First-principles data

According to PBE0, KTP-type RbTiO(PO$_4$) has an energy of formation of -2.75 eV per atom.
At the BLYP level, C15 HfZn$_2$ (Fd-3m) shows an energy of formation of -0.13 eV per atom.